Formula & Space group & Case & Method & Remark & Result \\
\hline
HfCd & P4/nmm & r2SCAN structure & r2SCAN + SOC + Boltzmann transport with a constant relaxation time & the same calculation in r2SCAN missed its lab check on Hall coefficients for a constant mean free path; a component's sign depends on the scattering that is assumed & initial slope dρ_H/dB of the ordinary Hall resistivity for B ∥ a at 295 K (negative if electron-like) 5.23 ×10⁻¹⁰ m³/C; low-field ordinary Hall coefficient R$_{H}$ at 295 K for B ∥ c 0.199 ×10⁻¹⁰ m³/C; ordinary Hall effect (OHE) coefficient averaged over orientations at 295 K (weak field, negative for electrons) 3.56 ×10⁻¹⁰ m³/C \\
α-quartz SiO$_{2}$ & P3$_{2}$21, #154 & Cr$_{i}$ migration, path: the lowest for long-range travel along one line, charge +2 & DFT (PBEsol) & not checked against measurements & barrier height for migration 0.37 eV; volume of migration, defined as +∂E$_{m}$/∂p 6.6 Å^3 \\
clean (0001) facet of Ru & - & reaction CF3C2H4SH → C3H4F3S* + H* (by C-H scission), 1.01 nm² cell, gas at 10 Pa & transition-state theory on optB88-vdW//r2SCAN+rVV10 & r2SCAN+rVV10 missed its lab check on sticking probabilities; with estimated vibrations & decadic logarithm of the rate coefficient in s⁻¹ for reaction out of the adsorbed state at 250 °C 6.4 \\
hydrolytic cleavage of the silicon–carbon bond in SiF$_{3}$-CH$_{2}$SiH$_{3}$ (a molecular model for SiC or SiCO) by H$_{3}$O⁺ in aqueous acid & - & 3 further explicit waters, etchant at 1 mol/L, associative path & PBE0-D3(BJ)/SMD//B3LYP-D4 & this method missed its lab check; in ωB97M-V/SMD it lies below a neighboring minimum, so is no barrier from that side; the vibrations don't confirm a saddle; probably too high, as the hydronium must stay beside the bond & first transition-state free energy referenced to the reactants at infinite separation (silicon–oxygen bond formation, 25 °C) 64.0 kJ/mol \\
amorphous InGaZnO$_{4}$ & - & O atom (bonded to 2 Ga and 1 Zn; 3.83 Å from the defect) at an O vacancy holding one H (charge +1; as H on metal; the missing O was bonded to 1 Ga and 2 Zn; nearest metals Zn at 1.8 Å, Zn at 2.6 Å, Ga at 3.5 Å, Zn at 3.6 Å and Zn at 3.6 Å) & r2SCAN meta-GGA & such values missed their lab check; a learned potential made the glass; includes a lasting rearrangement of the glass & NQCC C_Q for ¹⁷O 5.19 MHz; asymmetry parameter of the nuclear quadrupole interaction 0.71 \\
AlN(0001) with a mixed 3:1 NH$_{2}$:NH$_{3}$ termination, one group on every top Al atom & - & methoxo(methyl)bis(methylcyclopentadienyl)hafnium adsorbed, 1.00 nm² cell & r2SCAN+rVV10 & not checked against measurements; the polar slab has an unscreened field & molecular adsorption energy (negative if bound) -0.82 eV \\
amorphous VN & - & without spin & r2SCAN meta-GGA & a learned potential made the glass & mean QTAIM (Bader) charge of N -1.55 e; mean QTAIM (Bader) charge of V 1.55 e \\
β-Si3N4(0001) with 6.0 NH2 and 6.0 NH per nm² & - & reaction N-H* + SiMe3(NMe2) → N-SiMe2(NMe2)* + CH4 (first ligand exchange), 1.50 nm² cell & r2SCAN+rVV10 & - & new Si-N bond length in the product 1.72 Å \\